Computed values

1. F-covered amorphous HfO$_2$ (6.7 F atoms/nm²), ligand transfer F* + Zn(CH3)2 → CH3* + ZnF(CH3), which hands CH3 to a top Hf atom (originally bonded to 5 F and 1 O), 1.19 nm² cell: transition-state theory on RPBE//r²SCAN+rVV10 (remark: r2SCAN+rVV10 missed its lab check on barriers; a higher saddle may lie on the way; a lower path may exist; one patch of a glass that a learned potential made; the barrier may be largely the molecule's release from another site; the products lie above the transition state; the surface is metastable, as it has a lower form) log10 r (r in s⁻¹ per free site) from the gas phase at 1 Torr, 150 °C -15.2, log10 r (r in s⁻¹ per free site) from the gas phase at 1 Torr, 250 °C -12.0, log10 r (r in s⁻¹ per free site) from the gas phase at 1 Torr, 350 °C -9.8
2. Si(001)-(2×1):H with one Ge atom in the nearest like top-layer position not directly bonded to the reaction site, which is itself not part of the H coverage, reaction SiHCl3(g) → SiHCl2* + Cl* (dissociative adsorption) at the two atoms of one dimer (bare Si and bare Si), 2.36 nm² cell: transition-state theory on RPBE//r²SCAN+rVV10 (remark: r2SCAN+rVV10 missed its lab check on barriers) log10 r (r in s⁻¹ per free site), from the gas phase at 1 Torr and 400 °C -2.6, log10 r (r in s⁻¹ per free site), from the gas phase at 1 Torr and 600 °C -1.7, log10 r (r in s⁻¹ per free site), from the gas phase at 1 Torr and 800 °C -1.1, log10 r (r in s⁻¹ per free site), from the gas phase at 1 Torr and 1000 °C -0.6
3. (101) surface of α-cristobalite SiO$_2$ bearing 2.4 trimethylsiloxy and 2.4 OH groups per nm², etch step (*O)Si(CH3)3 + HI(g) → (*O)SiI(CH3)2 + CH4(g) (HI replacing CH3), 1.63 nm² cell: transition-state theory on ωB97M-V//r²SCAN+rVV10 with a CCSD(T) cluster correction (remark: r2SCAN+rVV10 missed its lab check on barriers) log10 r (r in s⁻¹ per free site) from the gas phase at 1 Torr, 25 °C -23.1, log10 r (r in s⁻¹ per free site) from the gas phase at 1 Torr, 250 °C -12.4, log10 r (r in s⁻¹ per free site) from the gas phase at 1 Torr, 600 °C -6.7, common logarithm of the elementary-step rate constant in s⁻¹ at 25 °C, referenced to the adsorbed state -16.1, common logarithm of the elementary-step rate constant in s⁻¹ at 250 °C, referenced to the adsorbed state -4.5
4. H/Si(111) at a coverage of one H on every top-layer Si atom, etch step (*Si)3SiBr + HF(g) → (*Si)2SiBrF + *SiH (HF breaking the Si-Si back bond), 1.15 nm² cell: transition-state theory on HSE06-D3(BJ)//r²SCAN+rVV10 (remark: r2SCAN+rVV10 missed its lab check on barriers; other bonds change too) log₁₀ of the barrier-crossing rate (s⁻¹ per free site) from the gas phase at 25 °C and 1 Torr -30.8, log₁₀ of the barrier-crossing rate (s⁻¹ per free site) from the gas phase at 250 °C and 1 Torr -16.4, log₁₀ of the barrier-crossing rate (s⁻¹ per free site) from the gas phase at 600 °C and 1 Torr -8.7, decadic logarithm of the barrier-crossing rate constant in s⁻¹ from the adsorbed state at 25 °C -24.9, decadic logarithm of the barrier-crossing rate constant in s⁻¹ from the adsorbed state at 250 °C -9.3
5. otherwise H-covered Si(001)-2×1, with one Ga atom just under the site, reaction SiHCl3(g) → SiHCl2* + Cl* (dissociative adsorption) at the two atoms of one dimer (bare Si and bare Si), 2.36 nm² cell: transition-state theory on RPBE//r²SCAN+rVV10 (remark: r2SCAN+rVV10 missed its lab check on barriers) log10 r (r in s⁻¹ per free site), from the gas phase at 1 Torr and 400 °C -4.6, log10 r (r in s⁻¹ per free site), from the gas phase at 1 Torr and 600 °C -3.1, log10 r (r in s⁻¹ per free site), from the gas phase at 1 Torr and 800 °C -2.2, log10 r (r in s⁻¹ per free site), from the gas phase at 1 Torr and 1000 °C -1.5
6. H-covered 4H-SiC(0001), reaction NH3(g) + H* → NH2* + H2(g) (exchange with a surface group; the two bonds swap partners) at a surface Si atom, 0.98 nm² cell: transition-state theory on ωB97M-V//r²SCAN+rVV10 (remark: not checked against measurements) log10 r (r in s⁻¹ per free site), from the gas phase at 1 Torr and 1100 °C -3.3, log10 r (r in s⁻¹ per free site), from the gas phase at 1 Torr and 1350 °C -2.3, log10 r (r in s⁻¹ per free site), from the gas phase at 1 Torr and 1600 °C -1.6
7. a-Al$_2$O$_3$ surface at a coverage of 7.2 F nm⁻², etch step *AlF + HCl(g) → *AlF-Cl + H (on 1 O) (HCl splitting its H-Cl bond), at a site with one Al that starts bonded to F at 1.78, O at 1.80, O at 1.88, O at 1.88 and O at 1.88 Å, 1.11 nm² cell: transition-state theory on rev-vdW-DF2//r²SCAN+rVV10 (remark: not checked against measurements; a lower path may exist; a surface atom is also pulled from its site; one patch of a glass that a learned potential made; one site of one small amorphous model; the surface is metastable, as it has a lower form) log₁₀ of the barrier-crossing rate (s⁻¹ per free site) from the gas phase at 250 °C and 1 Torr 4.9, log₁₀ of the barrier-crossing rate (s⁻¹ per free site) from the gas phase at 600 °C and 1 Torr 4.1, decadic logarithm of the barrier-crossing rate constant in s⁻¹ from the adsorbed state at 25 °C 6.8, decadic logarithm of the barrier-crossing rate constant in s⁻¹ from the adsorbed state at 250 °C 9.4, decadic logarithm of the barrier-crossing rate constant in s⁻¹ from the adsorbed state at 600 °C 10.9
8. otherwise H-terminated Ge(001)-(2×1), reaction SiH2Cl2(g) → SiHCl2* + H* (dissociative adsorption) at the two atoms of one dimer (bare Ge and bare Ge), 2.56 nm² cell: transition-state theory on HSE06-D3(BJ)//r²SCAN+rVV10 (remark: r2SCAN+rVV10 missed its lab check on barriers) log10 r (r in s⁻¹ per free site), from the gas phase at 1 Torr and 300 °C 1.1, log10 r (r in s⁻¹ per free site), from the gas phase at 1 Torr and 400 °C 1.1, log10 r (r in s⁻¹ per free site), from the gas phase at 1 Torr and 500 °C 1.2, log k (base 10, s⁻¹) referenced to the adsorbed state, T = 300 °C 7.1, log k (base 10, s⁻¹) referenced to the adsorbed state, T = 400 °C 7.8, log k (base 10, s⁻¹) referenced to the adsorbed state, T = 500 °C 8.3